Calculated properties

Calculations on the exchange reaction MoOCl$_{3}$(g) + SiH$_{2}$I$_{2}$(g) → MoOCl$_{2}$I(g) + SiH$_{2}$ClI(g) with ωB97X-D3(BJ) yield a Mo-I bond length in the first product (bond formed by the reaction) of 2.56 Å, a Mayer bond order of the new Mo-I bond in the first product of 1.21, a Hirshfeld charge q(Mo) in the first product of 0.69 e, a distance between the newly bonded Si and Cl atoms in the second product of 2.04 Å, a Mayer's bond order for the new silicon-chlorine bond in the second-listed product of 1.18 and a Si Hirshfeld charge (product 2) of 0.30 e.
Calculations on the first-order saddle point along the gas-phase silylation pathway from MoO$_{2}$I$_{2}$ + Si$_{2}$H$_{6}$ to MoO$_{2}$(SiH$_{3}$)I + SiH$_{3}$I (along the singlet reaction coordinate) with ωB97X-D3(BJ) yield a Mo···I separation in the bond undergoing cleavage of 2.76 Å, a MBO(Mo–I) for the breaking bond of 0.75, a silicon–silicon separation in the breaking bond of 2.72 Å, a Si-Si Mayer bond order (breaking bond) of 0.31, a d(Mo–Si) of the forming bond of 2.52 Å and a MBO of the forming Mo–Si bond of 0.82.
Calculations on the MoO$_{2}$I$_{2}$ + N$_{2}$H$_{4}$ → MoO$_{2}$(NH$_{2}$NH)I + HI TS (protolysis, gas phase) (2-step reaction in the singlet state, step 2) with ωB97X-D3(BJ) yield a distance between the Mo and I atoms whose bond is broken in the reaction of 4.44 Å, a Mayer bond order for the molybdenum–iodine bond that undergoes cleavage in the reaction of 0.00, a distance between the H and N atoms whose bond is broken in the reaction of 1.44 Å, a Mayer bond order for the hydrogen–nitrogen bond that undergoes cleavage in the reaction of 0.23, a r(Mo–N) for the bond made in the reaction of 2.05 Å and a Mayer bond order for the molybdenum–nitrogen bond established in the course of the reaction of 1.21.
Calculations on the gas-phase ligand exchange MoI4 + SiH2Cl2 → MoClI3 + SiH2ClI with ωB97X-D3(BJ) yield a Mo–I interatomic distance for the bond that reacts in the first reactant of 2.53 Å, a Mayer bond order of the first reactant's reacting molybdenum–iodine bond of 1.28, a Mo Hirshfeld charge (first reactant) of 0.34 e, a Si–Cl bond length (reacting bond, second reactant) of 2.04 Å, a Si-Cl Mayer BO (reacting bond, reactant 2) of 1.18 and a Hirshfeld charge of the silicon atom in the second reactant of 0.35 e.
Calculations on gaseous MoI⁺ (quintet, cation of: molybdenum monoiodide) with ωB97X-D3(BJ) yield a Mo–I interatomic distance of 2.491 Å.
With ωB97X-D3(BJ), we obtain for the gas-phase reaction MoBr$_{4}$ + HI → MoBr$_{3}$I + HBr a Mo-I bond length in the first product (bond formed by the reaction) of 2.54 Å, a Mayer bond order of the new Mo-I bond in the first product of 1.28, a Hirshfeld charge q(Mo) in the first product of 0.45 e, a distance between the newly bonded H and Br atoms in the second product of 1.42 Å and a Mayer's bond order for the new hydrogen-bromine bond in the second-listed product of 0.99.
With ωB97X-D3(BJ), we obtain for the transition state of the gas-phase ligand exchange MoO2I2 + Al(CH3)3 → MoO2(CH3)I + Al(CH3)2I (singlet path) a Mo···I separation in the bond undergoing cleavage of 2.56 Å, a MBO(Mo–I) for the breaking bond of 1.22, an Al···C separation in the bond undergoing cleavage of 2.01 Å, a MBO(Al–C) for the breaking bond of 0.87, a d(Mo–C) of the forming bond of 3.08 Å and a MBO of the forming Mo–C bond of 0.20.
Calculations on the formation of MoO$_{2}$(SiH$_{2}$I)I from MoO$_{2}$I$_{2}$ and SiH$_{2}$ via gas-phase insertion with ωB97X-D3(BJ) yield a Mo–I interatomic distance for the bond that reacts in the first reactant of 2.57 Å, a Mayer bond order of the first reactant's reacting molybdenum–iodine bond of 1.12 and a Mo Hirshfeld charge (first reactant) of 0.75 e.
Calculations on the exchange reaction MoO$_{2}$I$_{2}$(g) + Si$_{2}$H$_{6}$(g) → MoH(O)$_{2}$I(g) + SiH$_{3}$SiH$_{2}$I(g) with ωB97X-D3(BJ) yield a Mo–I interatomic distance for the bond that reacts in the first reactant of 2.57 Å, a Mayer bond order of the first reactant's reacting molybdenum–iodine bond of 1.12, a Mo Hirshfeld charge (first reactant) of 0.75 e, a Si–H bond length (reacting bond, second reactant) of 1.49 Å, a Si-H Mayer BO (reacting bond, reactant 2) of 0.95 and a Hirshfeld atomic charge of Si at the reaction center in reactant 2 of 0.2 e.
With ωB97X-D3(BJ), we obtain for the gas-phase abstraction MoO2I2 + SiCl3 → MoO2I + SiCl3I a Mo–I interatomic distance for the bond that reacts in the first reactant of 2.57 Å, a Mayer bond order of the first reactant's reacting molybdenum–iodine bond of 1.12 and a Mo Hirshfeld charge (first reactant) of 0.75 e.
Calculations on an intermediate of the gas-phase abstraction MoO2I2 + SiCl3 → MoO2I + SiCl3I (doublet, with both the old and the new bonds) with ωB97X-D3(BJ) yield a distance between the Mo and I atoms whose bond is broken in the reaction of 2.73 Å, a Mayer bond order for the molybdenum–iodine bond that undergoes cleavage in the reaction of 0.59, a r(Si–I) for the bond made in the reaction of 2.45 Å and a Mayer bond order for the silicon–iodine bond established in the course of the reaction of 1.00.
With ωB97X-D3(BJ), we obtain for gaseous MoI2⁻ (sextet, anion of: molybdenum diiodide) a Mo(center)–I(ligand) distance of 2.720 Å and a bond angle ∠(I–Mo–I) of 180 deg.
Calculations on the gas-phase protolysis MoO2I2 + HCOOH → MoO2(HCOO)I + HI with ωB97X-D3(BJ) yield a Mo–I interatomic distance for the bond that reacts in the first reactant of 2.57 Å, a Mayer bond order of the first reactant's reacting molybdenum–iodine bond of 1.12, a Mo Hirshfeld charge (first reactant) of 0.75 e, a H–O bond length (reacting bond, second reactant) of 0.97 Å and a H-O Mayer BO (reacting bond, reactant 2) of 0.95.
Calculations on the reactant-complex minimum on the gas-phase potential energy surface for the silylation MoI$_{4}$ + SiH$_{4}$ → Mo(SiH$_{3}$)I$_{3}$ + HI (2S+1 = 3) with ωB97X-D3(BJ) yield a distance between the Mo and I atoms whose bond is broken in the reaction of 2.53 Å, a Mayer bond order for the molybdenum–iodine bond that undergoes cleavage in the reaction of 1.28, a distance between the H and Si atoms whose bond is broken in the reaction of 1.48 Å, a Mayer bond order for the hydrogen–silicon bond that undergoes cleavage in the reaction of 0.94, a r(Mo–Si) for the bond made in the reaction of 4.41 Å and a Mayer bond order for the molybdenum–silicon bond established in the course of the reaction of 0.00.
With ωB97X-D3(BJ), we obtain for the formation of MoO$_{2}$(SiF$_{2}$I)I from MoO$_{2}$I$_{2}$ and SiF$_{2}$ via gas-phase insertion (remark: a species has a lower, rearranged form) an internuclear distance R(Mo-I) of the ruptured bond in the reaction product of 3.91 Å, a Mayer bond order of the broken Mo-I bond in the product of 0.09, a length of the newly formed Mo–Si bond in the product of 2.54 Å, a Mayer bond order of the new Mo-Si bond in the product of 0.89, a length of the newly formed Si–I bond in the product of 2.40 Å and a Mayer bond order of the new Si-I bond in the product of 1.19.